Computed values

## atomic H adsorbed on Mo(110) precovered with 15.2 O per nm², 1.12 nm² cell
rev-vdW-DF2 results
remark: the surface itself rearranges
q$_{ads}$ (Bader): -0.48 e
Δφ on adsorption: -0.01 eV
highest harmonic vibrational frequency of the adsorbate: 1575 cm⁻¹

## HfCp2Cl2 adsorbed on bare monoclinic WO3(001), undissociated, 0.92 molecules/nm²
r2SCAN+rVV10 results
remark: at best metastable, as a reacted form is lower in r2SCAN+rVV10
adsorbate net charge from Bader analysis: 0.10 e
adsorption-induced vacuum level shift: -0.93 eV

## SiMe3(NMe2) adsorbed on hydroxylated anatase TiO2(001), with 4.7 terminal OH per nm², undissociated, 0.78 molecules/nm²
r2SCAN+rVV10 results
remark: the real surface's reconstruction is left out; at best metastable, as a reacted form is lower in r2SCAN+rVV10
adsorbate net charge from Bader analysis: 0.13 e
adsorption-induced vacuum level shift: -0.68 eV

## CH$_{3}$NC(CH$_{3}$)NCH adsorbate on Co(0001)
rev-vdW-DF2 results
q$_{ads}$ (Bader): -0.66 e
adsorbate-induced work function change, one adsorbate per 0.85 nm²: -1.61 eV
highest harmonic vibrational frequency of the adsorbate: 3063 cm⁻¹